Within r²SCAN, RbNa2BiBr6 [R3] is found to have a min. optical phonon freq. at Γ (imag. as negative) of 37.30 cm-1, a direction-averaged optical dielectric constant of 3.186, an orientationally averaged refractive index in the long-wavelength limit of 1.785 and a signed birefringence (nε − nω) of -0.015.
In the lab, MgTiO3 (R-3) shows a thermal conductivity of 6.7 W/(m K) (ceramic, 298 K, 1.7% porosity). Within GGA-PBEsol, LiNbO3-type magnesium titanium trioxide [R3c] is found to have a min. optical phonon freq. at Γ (imag. as negative) of 239.8 cm-1, a direction-averaged optical dielectric constant of 5.146, a mean phonon thermal conductivity κph at a temperature of 300 K of 11.32 W/(m·K), a phonon thermal conductivity κph in the plane normal to c at 300 K of 11.41 W/(m·K), a κL,c(300 K) of 11.13 W/(m·K) and an average lattice thermal conductivity of the isotopically pure crystal at 300 K of 11.43 W/(m·K).
Nb5 Ta1 [Cmmm] was studied in GGA-PBEsol, where its min. optical phonon freq. at Γ (imag. as negative) equals 120.4 cm-1.
ordered In0.6Al0.4P0.2Sb0.8 [R3m] (+3% biaxial strain in the (0001) plane, other dimensions held) was studied in r²SCAN, where its min. optical phonon freq. at Γ (imag. as negative) equals 29.90 cm-1.
Cu4 Sn1 [I4/m] (+1.6% biaxial strain in the (001) plane) was studied in HSE, where its min. optical phonon freq. at Γ (imag. as negative) equals 92.63 cm-1.
ordered In0.4Ga0.6N [I-4m2] was studied in HSE, where its min. optical phonon freq. at Γ (imag. as negative) equals 91.85 cm-1.
Within GGA-PBEsol, Cu4 Ti3 [I4/mmm] (+0.5% uniaxial strain along [001]) is found to have a min. optical phonon freq. at Γ (imag. as negative) of 115.9 cm-1.
alpha-tin(II) oxide [P4/nmm] (-3% uniaxial strain along [110], other dimensions held) was studied in HSE06+D3(BJ), where its min. optical phonon freq. at Γ (imag. as negative) equals 121.4 cm-1.
Within HSE, As1 Nb1 Zr1 [I4/mmm] (on the lattice of ZrNbSb) is found to have a min. optical phonon freq. at Γ (imag. as negative) of 94.02 cm-1.
Within GGA-PBEsol, ordered CuGaSe1.5Te0.5 [C2] (+3.6% shear strain between [100] and [010]) is found to have a min. optical phonon freq. at Γ (imag. as negative) of 59.76 cm-1.
Pd2Al [Cmc21] was studied in GGA-PBEsol, where its min. optical phonon freq. at Γ (imag. as negative) equals 62.57 cm-1.
Within HSE, ordered Cd0.4Zn0.6S0.4Te0.6 [R3m] (at 1.5 GPa) is found to have a min. optical phonon freq. at Γ (imag. as negative) of 25.41 cm-1.
Within GGA-PBEsol, Ba1 Bi2 S4 [Cmcm] is found to have a min. optical phonon freq. at Γ (imag. as negative) of -30.25 cm-1.
C2 Ti1 W1 [Amm2] was studied in PET-OMat-S (machine-learned potential), where its min. optical phonon freq. at Γ (imag. as negative) equals 139.8 cm-1.
B2 rhodium aluminide (-1% biaxial strain in the (110) plane) was studied in HSE, where its min. optical phonon freq. at Γ (imag. as negative) equals 279.8 cm-1.
Within DFT-LDA, In4NPAs2 [P-42m] is found to have a min. optical phonon freq. at Γ (imag. as negative) of 57.75 cm-1.
Pt2Al3 [I4/mmm] was studied in GGA-PBEsol, where its min. optical phonon freq. at Γ (imag. as negative) equals 80.86 cm-1.
HfMoTi2N4 [Pmm2] was studied in PET-MAD-S 1.6 (machine-learned potential), where its min. optical phonon freq. at Γ (imag. as negative) equals 167.6 cm-1.
S2 Sc2 Te1 [Immm] was studied in r²SCAN, where its min. optical phonon freq. at Γ (imag. as negative) equals 54.83 cm-1.
As4 B1 In3 [Pmm2] was studied in GGA-PBEsol, where its min. optical phonon freq. at Γ (imag. as negative) equals 41.06 cm-1.
Within PET-OMat-S+D3(BJ) (machine-learned potential), Cu1 Ga1 Se1 Te1 [I2_12_12_1] (+2.4% biaxial strain in the (100) plane, other dimensions held) is found to have a min. optical phonon freq. at Γ (imag. as negative) of 53.72 cm-1.
Au1 F6 Sb1 [R-3] was studied in GGA-PBEsol (remark: doubtful), where its min. optical phonon freq. at Γ (imag. as negative) equals 46.46 cm-1.
Within GGA-PBEsol, tetraindium tritelluride [R-3m] (on the lattice of Bi4Te3) is found to have a min. optical phonon freq. at Γ (imag. as negative) of 24.00 cm-1.
Within DFT-LDA, Cl1 Cs1 H1 Rb1 [R3m] (+0.8% biaxial strain in the (0001) plane) is found to have a min. optical phonon freq. at Γ (imag. as negative) of 57.52 cm-1.
Within r²SCAN, Ag9 Li1 [P4/mmm] is found to have a min. optical phonon freq. at Γ (imag. as negative) of 29.81 cm-1.
pyrite-type palladium diselenide (at 16 GPa) was studied in PET-OMAD-S (machine-learned potential), where its min. optical phonon freq. at Γ (imag. as negative) equals 50.06 cm-1.
NaCd2ScSe3S [Cm] was studied in MACE-MPA-0+D3(BJ) (machine-learned potential), where its min. optical phonon freq. at Γ (imag. as negative) equals 38.87 cm-1.
Within GGA-PBEsol, ordered BaMg0.5Cd0.5ZnSe3 [C2/m] (+0.8% biaxial strain in the (010) plane) is found to have a min. optical phonon freq. at Γ (imag. as negative) of 36.60 cm-1, a direction-averaged optical dielectric constant of 7.027 and an orientationally averaged refractive index in the long-wavelength limit of 2.651.
Within r²SCAN, CuAu2AgIn [P3m1] is found to have a min. optical phonon freq. at Γ (imag. as negative) of 45.32 cm-1.
Al3 Ir1 La1 [I4mm] was studied in SevenNet-0 (machine-learned potential) (remark: doubtful: it relaxed to a cell whose proportions differ from the given one's by over 8%), where its min. optical phonon freq. at Γ (imag. as negative) equals 61.76 cm-1.
Within PET-OMAD-S (machine-learned potential), Al1 S2 Sn1 [R-3m] is found to have a min. optical phonon freq. at Γ (imag. as negative) of -80.75 cm-1.
Na2CdI4 [I-42m] was studied in GGA-PBEsol, where its min. optical phonon freq. at Γ (imag. as negative) equals 16.07 cm-1.